Computed values

With DFT-PBEsol, we obtain for rhombohedral BaBiF6 (space group R-3m, no. 166) a volume of 16.1 A^3/atom. Calculations on trigonal SnGe4Si7 (space group P3m1, no. 156) with vdW-DF2 yield a volume of 24.1 A^3/atom. With rVV10, we obtain for C4H5NO4Se (space group P-1) (+2.4% uniaxial strain along [010]) a volume of 10.5 A^3/atom. With rVV10, we obtain for BiSb3P4O4 (space group P1) a volume of 22.6 A^3/atom.